First-principles data

Mo2P in I4/mcm
functional: SG4
remark: without LO-TO splitting
highest Γ-point phonon frequency: 405 cm-1

AgCu5 in P-62m
functional: EAM (force field)
remark: without LO-TO splitting
highest Γ-point phonon frequency: 235 cm-1

C3H6S in P21/c, P = 3 GPa
functional: rVV10
remark: without LO-TO splitting
highest Γ-point phonon frequency: 3067 cm-1

WTiTa2O8 in Cm
functional: PET-OMat-S (machine-learned potential)
remark: without LO-TO splitting
highest Γ-point phonon frequency: 859 cm-1

Cs2TeI6 in Fm-3m
functional: PBEsol
remark: without LO-TO splitting
highest Γ-point phonon frequency: 161 cm-1

In4GaAs4P in R3m
functional: GFN1-xTB (tight binding)
remark: without LO-TO splitting
highest Γ-point phonon frequency: 322 cm-1

Ir2B3 in P63/mmc
functional: HSE03
remark: without LO-TO splitting
highest Γ-point phonon frequency: 684 cm-1

Cu2PbSeTe2 in Cmc21
functional: SevenNet-0 (machine-learned potential)
remark: without LO-TO splitting
highest Γ-point phonon frequency: 195 cm-1

C13H10N4S5 in C2
functional: r2SCAN+D3(BJ)
remark: without LO-TO splitting
highest Γ-point phonon frequency: 3424 cm-1

Cd3BN3 in P4/mmm
functional: PBEsol
remark: without LO-TO splitting
highest Γ-point phonon frequency: 1667 cm-1

HfMo2Si3C6 in P3m1
functional: PET-OMat-S (machine-learned potential)
remark: without LO-TO splitting
highest Γ-point phonon frequency: 806 cm-1

Hf3Ta2Co2 in C2/m
functional: SevenNet-0 (machine-learned potential)
remark: without LO-TO splitting
highest Γ-point phonon frequency: 184 cm-1

TiCu2Al in P4/mmm
functional: EAM (force field)
remark: doubtful: it relaxed to a cell whose proportions differ from the given one's by over 8%; without LO-TO splitting
highest Γ-point phonon frequency: 277 cm-1

Zn2GaAl3O8 in Cm
functional: MACE-MPA-0 (machine-learned potential)
remark: without LO-TO splitting
highest Γ-point phonon frequency: 721 cm-1

KCaSn2O6 in Cmmm
functional: SevenNet-0 (machine-learned potential)
remark: without LO-TO splitting
highest Γ-point phonon frequency: 607 cm-1

MgRh6Pt in C2/m
functional: PET-OMat-S (machine-learned potential)
remark: without LO-TO splitting
highest Γ-point phonon frequency: 311 cm-1